Calculated properties

When rhombohedral TaSCl (R3m, rhombohedral) is calculated with PBE, the density is 6.36 g/cm³ and the cohesive energy is 5.36 eV/atom.
When hexagonal Bi2AuLu3Tm3 (P-62m, hexagonal) is calculated with r2SCAN, the density is 11.29 g/cm³ and the states at Fermi level is 0.829 per eV per atom.
When rhombohedral OsAlMn2O6 (R3, rhombohedral) is calculated with r2SCAN+U, the density is 6.63 g/cm³ and the energy above competing phases is 15 meV/atom.
When rhombohedral Fe4AgLiO8 (R3m, rhombohedral) is calculated with r2SCAN, the density is 5.09 g/cm³, the energy above competing phases is 117 meV/atom, the cohesive energy is 4.65 eV/atom and the states at Fermi level is 0.04 per eV per atom.
We ran r2SCAN+U on cubic CoNa2F4 (Fd-3m, cubic) and found that its density is 3.27 g/cm³ and its energy above competing phases is 62 meV/atom.
We ran r2SCAN on monoclinic V2NaO4 (P2_1/m, monoclinic) and found that its density is 3.79 g/cm³, its energy above competing phases is 44 meV/atom and its cohesive energy is 5.63 eV/atom.
When tetragonal Ru5Li3Si2 (I4/mmm, tetragonal) is calculated with r2SCAN, the density is 7.90 g/cm³, the cohesive energy is 4.70 eV/atom and the states at Fermi level is 0.80 per eV per atom.
We ran r2SCAN+rVV10 on orthorhombic InCa3As3 (Pnma, orthorhombic) and found that its density is 4.27 g/cm³, its energy above competing phases is -13 meV/atom and its cohesive energy is 3.83 eV/atom.
We ran r2SCAN on orthorhombic HgCu2S2 (Amm2, orthorhombic) and found that its density is 6.81 g/cm³, its energy above competing phases is 65 meV/atom and its cohesive energy is 3.01 eV/atom.
When FrRaBiThO6 (F-43m) is calculated with r2SCAN, the density is 9.33 g/cm³ and the energy above competing phases is 36 meV/atom.
We ran r2SCAN on orthorhombic CuSr4O5 (Cmcm, orthorhombic) and found that its density is 5.10 g/cm³, its energy above competing phases is 29 meV/atom and its cohesive energy is 5.08 eV/atom.
Experimentally, MnO(OH) (manganite (γ), P21/c) has a density of 4.3 g/cm³. We ran r2SCAN+U on MnO(OH) (Pmn21) and found that its density is 4.29 g/cm³ and its energy above competing phases is -20 meV/atom.
When Ca2MnGaO5 (Ima2) is calculated with r2SCAN+U, the density is 4.29 g/cm³, the energy above competing phases is -13 meV/atom and the states at Fermi level is 0.06 per eV per atom.
When rhombohedral KCsGe2I6 (R3, rhombohedral) is calculated with r2SCAN+rVV10, the density is 4.28 g/cm³, the energy above competing phases is 24 meV/atom and the cohesive energy is 2.71 eV/atom.
Experimentally, MnGeO3 (orthopyroxene (enstatite type), Pbca) has a density of 4.777 g/cm³ (X-ray lattice constants). We ran r2SCAN+U on ilmenite-type MnGeO3 (R-3, rhombohedral) and found that its density is 5.57 g/cm³ and its energy above competing phases is -13 meV/atom.
We ran PBE on orthorhombic CrPt2Cs2S4 (Cmcm, orthorhombic) and found that its density is 5.44 g/cm³, its energy above competing phases is 23 meV/atom and its cohesive energy is 3.99 eV/atom.
In the lab, Ni3Se2 (R32) shows a density of 7.2 g/cm³ (rhombohedral, pycnometer). When rhombohedral Ni3Se2 (R32, rhombohedral) is calculated with PBE, the density is 7.25 g/cm³, the energy above competing phases is -30 meV/atom, the cohesive energy is 4.17 eV/atom and the states at Fermi level is 0.45 per eV per atom.
We ran r2SCAN+D4 on monoclinic NbI3Br (Cm, monoclinic) and found that its density is 5.18 g/cm³ and its energy above competing phases is 4 meV/atom.
When rhombohedral UNaN2 (R-3m, rhombohedral) is calculated with PBE, the density is 7.86 g/cm³, the energy above competing phases is -5 meV/atom, the cohesive energy is 5.48 eV/atom and the states at Fermi level is 0.94 per eV per atom.
As measured, FeO2H (goethite (α), Pnma) has a density of 4.28 g/cm³. When cubic FeO2H (P2_13, cubic) is calculated with r2SCAN, the density is 4.70 g/cm³, the energy above competing phases is 113 meV/atom and the cohesive energy is 4.50 eV/atom.
When rhombohedral Ta3As2Te2 (R-3m, rhombohedral) is calculated with r2SCAN+rVV10, the density is 10.62 g/cm³, the cohesive energy is 5.63 eV/atom and the states at Fermi level is 0.39 per eV per atom.
When monoclinic InMgBr3 (C2/m, monoclinic) (non-spin-polarized) is calculated with r2SCAN+U+rVV10, the density is 4.28 g/cm³.
When Na2Mg(SeO4)2·2H2O (P-1) is calculated with r2SCAN+rVV10, the density is 3.25 g/cm³, the energy above competing phases is -14 meV/atom and the cohesive energy is 3.93 eV/atom.
When N2H8S2O5 (P1) (no spin) is calculated with r2SCAN+D4, the density is 1.79 g/cm³.